Simulation summary

an O vacancy near the interface of HfO2 on Si(001), 1.0 Å into the amorphous HfO2 from interface 2, the lower (001) face of Si against HfO2, total charge 0, reaction: the O vacancy + H2 → 2 H on its cations; r2SCAN + harmonic transition-state theory (remark: one path at one site in one model; the H2 is bound to the site; may include a change elsewhere in the stack; only H's modes are counted; no tunnelling; not checked against measurements); H/D KIE for the reverse step at 125 °C 1.9; H/D KIE for the reverse step at 400 °C 1.6